{"compound": "θ-Al2O3", "space_group": "C2/m", "system": "N on O's site next to a vacancy of Al, charge -3, spin 1/2, on the Al site with 4 O at a mean 1.77 Å and the O site with 3 Al at a mean 1.83 Å, about Cs symmetry, nucleus: Al with 4 O at 1.76 to 1.83 Å, 2.47 Å from the atom with the most spin, mean of 2 alike", "method": "r²SCAN on HSE06 geometries", "e²qQ/h of ²⁷Al [MHz]": -9.25, "net spin within the atom's Voronoi cell [electrons]": -0.005}
{"compound": "AlN", "system": "complex of titanium incorporated on the aluminum sublattice and zirconium incorporated on the aluminum sublattice (Ti(Al)–Zr(Al)), charge +1, spin 1/2, about Cs symmetry, nucleus: Al with 4 N at 1.88 to 1.93 Å, 3.0 Å from the atom with the most spin", "method": "r²SCAN on HSE06 geometries", "e²qQ/h of ²⁷Al [MHz]": 4.33, "net spin within the atom's Voronoi cell [electrons]": 0.009}